DFT results

Sn₂Pt [P-3m1] by PBE+D3(BJ) → θ_D from the mean sound velocity 169.2 K